First-principles data

initially bare Si(100), with buckled dimers (p(2×2)), after adding 10.2 Cl per nm², one impact of a neutral 25 eV Xe atom, incident along the normal, on a line that passes 1.55 Å from Cl 0.7 Å below the top and 1.81 Å from Cl 1.9 Å below the top, slab at 0 K, depths below the host's highest atom, negative above it / r²SCAN molecular dynamics (remark: one trajectory, not a mean) / gain in potential energy (at 74.1 fs) 6.96 eV / gain in potential energy (at 159.6 fs) 15.47 eV / gain in potential energy (at 321.6 fs) 12.98 eV / gain in potential energy (at 474.6 fs) 9.15 eV / gain in potential energy (at 582.6 fs) 8.07 eV / gain in potential energy (at 624.6 fs) 7.60 eV
bare (-111)-oriented monoclinic HfO2 surface, one impact of a neutral 25 eV Ar atom, incident at 55° from the normal, on a line that passes 1.80 Å from Hf 1.2 Å below the top and 1.58 Å from O 0.4 Å below the top, slab at 0 K, depths below the host's highest atom, negative above it / r²SCAN molecular dynamics (remark: one trajectory, not a mean) / gain in potential energy (at 1.2 fs) -0.03 eV / gain in potential energy (at 7.1 fs) -0.03 eV / gain in potential energy (at 13 fs) -0.03 eV / gain in potential energy (at 18.9 fs) -0.02 eV / gain in potential energy (at 24.8 fs) 0.21 eV / gain in potential energy (at 30.8 fs) 1.56 eV
β-phase Si3N4(0001), clean and reconstructed, one impact of a neutral 5 eV H atom, incident along the normal, aimed at a point 0.1 Å from the highest Si atom, on a line that passes 0.10 Å from Si 0.6 Å below the top and 1.66 Å from N at the top, slab at 0 K, depths below the host's highest atom, negative above it / r²SCAN molecular dynamics (remark: one trajectory, not a mean) / gain in potential energy (at 12.2 fs) -0.01 eV / gain in potential energy (at 14.3 fs) 0.15 eV / gain in potential energy (at 56.2 fs) 0.32 eV